Simulation summary

HfMgSr₃Si₃O₁₂ in #206 | HSE06 | calculated E_gap: 5.33 eV
Ti₇Au₂N₆ in #164, rich: N | PBEsol | surface energy of the easiest face's energetically favored termination at the upper limit of the N chemical potential: 1.06 J/m^2